- clean (100) surface of MgO, surface Mg atom (bonded to 5 O, and to Br of the adsorbate; 0.1 Å above the adsorbate-free surface's top heavy atom) beside reacted HBr (split into Br (on Mg) and H (on O)), at a coverage of 0.71/nm²: r²SCAN ΔSCF on r²SCAN+rVV10 geometries (remark: its lab check passed, but had no case like this; its calibration, in a metal, may not carry over; other products may be lower) BE(Mg 2p3/2) relative to E$_{vac}$ of the surface prior to adsorption (single-line experimental calibration) 53.85 eV